DFT results

We ran MACE-MPA-0 (machine-learned potential) on Ba2TiRuO6 (space group P4/mmm) and found that its lowest Γ-point phonon frequency excluding acoustic modes (imaginary reported as negative) is -193.0 cm⁻¹.

When HI3 (space group P21/m) is calculated with PET-MAD-S 1.6+D3(BJ) (machine-learned potential), the lowest Γ-point phonon frequency excluding acoustic modes (imaginary reported as negative) is -278.2 cm⁻¹.

When SrLaPt2P2 (space group P-3m1) is calculated with PET-OMat-S (machine-learned potential), the lowest Γ-point phonon frequency excluding acoustic modes (imaginary reported as negative) is 60.96 cm⁻¹.

We ran B3LYP on LiScO2 (space group R-3m) and found that its lowest Γ-point phonon frequency excluding acoustic modes (imaginary reported as negative) is -86.63 cm⁻¹.